| formula | symmetry | system | method | remark | result | observed |
|---|---|---|---|---|---|---|
| TiN(111) with a mixed O/OH termination (O:OH = 2:1) filling all sites of the next N layer | - | C atom (in C5H9N2, which has no bond to the surface; bonded to H and 2 N) of reacted 1,3-dimethylimidazol-2-ylidene (turned into C5H9N2 (with H from the slab, with no bond to the surface)), at a coverage of 1.08/nm² | r²SCAN on r²SCAN+rVV10 geometries | an idealized termination; other products may be lower | Bader charge on C in the ground state 1.09 e | - |
| melt-quenched amorphous InGaZnO4 (quench rate 3 K/ps) | - | O atom (bonded to 1 In, 1 Ga and 2 Zn at 1.82 to 2.31 Å), pristine, quenched model 5 | r²SCAN with semicore states | such values missed their lab check; a learned potential made the glass | ¹⁷O NMR quadrupolar coupling parameter C_Q 3.34 MHz | - |
| Ta3Ru5B2 | P4/mbm | r2SCAN structure | GGA-PBEsol | - | average Fermi velocity 5.44 ×10⁵ m/s | - |
| isolated neutral Ga–Tc diatomic system | - | energy: CM frame, scattering: classical, potential: repulsive part, state: lowest found | scalar-relativistic LDA | not checked against measurements | momentum-transport cross section for collisions at 100 eV 4.17 Å²; momentum-transport cross section for collisions at 300 eV 2.62 Å²; momentum-transport cross section for collisions at 1000 eV 1.43 Å²; momentum-transport cross section for collisions at 3000 eV 0.782 Å² | - |
| 2×1-reconstructed (100) face of silicon with each row consisting of identically oriented NH2–Si–Si–H dimers | - | band of the bend of SiH bonded to three Si (6 modes per cell) at the reacting site before the step N-H* + HfCl4 → N-HfCl3* + HCl, cell covering 1.2 square nanometres | GGA-PBEsol | - | harmonic band position averaged over modes with intensities as weights 581 1/cm | - |
| MoO2Cl* → MoOCl* + O* on Mo(110) with 8.0 × 10¹⁴ O atoms/cm² present beforehand | - | 1.12 nm² of surface per periodic cell | harmonic transition-state theory on rev-vdW-DF2 | this method missed its lab check on clean surfaces' barriers; the layer rearranges into a higher form than its reference, and a lower one may exist; the barrier may be too high, as the path starts above the reactants' lowest state; the saddle has no imaginary mode on a rigid slab | decadic logarithm of the forward rate coefficient in s⁻¹ at 200 °C 6.2; decadic logarithm of the forward rate coefficient in s⁻¹ at 300 °C 7.3; decadic logarithm of the forward rate coefficient in s⁻¹ at 400 °C 8.1 | - |
| niobium disilicide(10-10) slab | P6_422 | outer planes as cut: Si2/Nb/Si2/Si at depths of 0.0/0.7/1.3/2.0 Å | r²SCAN+rVV10//rev-vdW-DF2 | not checked against measurements | E_vac − EF 4.7 eV | NbSi2 (P6222): work function = 4.2 eV |
| isolated neutral Si–Mn diatomic system | - | for the lowest-energy unrestricted determinant found | scalar-relativistic r²SCAN | - | excess of α over β electrons at an interatomic distance of 1 Å 3; excess of α over β electrons at an interatomic distance of 1.3 Å 3; excess of α over β electrons at an interatomic distance of 1.4 Å 3; excess of α over β electrons at an interatomic distance of 1.5 Å 3 | - |
| α-quartz silica | - | substitutional C on the Si site neighboring a H interstitial defect, charge -1, atom: O with 1 Si at 1.55 Å, 1.7 Å from the defect | PBEsol ΔSCF on r²SCAN geometries | such values missed their lab check | O 1s binding energy shift with respect to the pristine bulk -4.43 eV | - |
| first intermediate in the aqueous oxidation of the Si-Ge bond of SiH2(OH)-GeH3 (a cluster model of SiGe) by peracetic acid | - | 3 further explicit waters, etchant at 1 mol/L, multistep oxidation; at this point: adduct | B3LYP-D4/C-PCM | - | d(Si–Ge) for the bond to the leaving group 2.412 Å | - |
| beta-silicon nitride | P6_3/m | B interstitial defect, q = +1, defect density 1×10²⁰ cm⁻³, without phonon-carrier scattering, orientational average | r²SCAN + T-matrix and Boltzmann transport | this method missed its lab check on dopants that give free carriers; the defect's scattering is probably a little low; this method makes the pure crystal's conductivity far too high | lattice thermal conductivity κL at 200 K 164 W m-1 K-1; lattice thermal conductivity κL at 400 K 83.6 W m-1 K-1; lattice thermal conductivity κL at 600 K 57.5 W m-1 K-1 | - |
| Mg-substituted wurtzite ZnO (25% of all cation sites) with neighboring c-plane cation layers filled one by one | - | variable-cell relaxation to zero stress, Zn36Mg12O48 supercell, single-domain state | GGA-PBEsol | not checked against measurements | piezoelectric coefficient e33 1.36 C/m2; piezoelectric coefficient e31 -0.61 C/m2; piezoelectric coefficient e15 -0.48 C/m2; effective piezoelectric stress coefficient e31,f of a clamped film -1.33 C/m2 | - |
| tantalum | Im-3m | [001]-oriented step edge on the (110) face, no reconstruction, monolayer-high, from the (750) vicinal surface with 13.9 Å wide terraces | GGA-PBEsol | the same calculation in r2SCAN+rVV10 missed its lab check | ledge formation energy per edge repeat unit 474 meV; E_step per unit length 144.4 meV/Å | - |
| monoclinic hafnium oxide | P2_1/c | H interstitial defect neighboring an O self-interstitial, charge 0, spin 1/2, about C1 symmetry, nucleus: O with 1 H at 0.97 Å and 3 Hf at 2.26 to 2.38 Å, part of the defect, 2.02 Å from the atom with the most spin | PBEsol on HSE06 geometries | this charge is never the stable one | ¹⁷O A_iso -57.9 MHz; A_dip(¹⁷O) (A∥ = A_iso + 2A_dip) -44.9 MHz; ¹⁷O quadrupole coupling constant 4.33 MHz; net unpaired spin inside the atomic Voronoi polyhedron 0.260 electrons | - |
| copper | Fm-3m | uniaxial tension along [100] superimposed on a constant hydrostatic pressure of 8 GPa, other stress components relaxed, stress and strain relative to the hydrostatic state | r²SCAN | past the first instability in r2SCAN | ΔH at tensile strain ε = 10% 38.2 meV per atom; ΔH at tensile strain ε = 12.5% 60.6 meV per atom; ΔH at tensile strain ε = 15% 88.1 meV per atom; ΔH at tensile strain ε = 17.5% 120.6 meV per atom; ΔH at tensile strain ε = 20% 157.5 meV per atom; ΔH at tensile strain ε = 22.5% 198.4 meV per atom | - |
| the gas-phase dissociative electron attachment e⁻ + BCl(OtBu) → BCl + OtBu⁻ | - | - | CCSD(T)//ωB97X-D3(BJ) | not checked against measurements | thermodynamic energy threshold E_thr at 0 K 2.24 eV | - |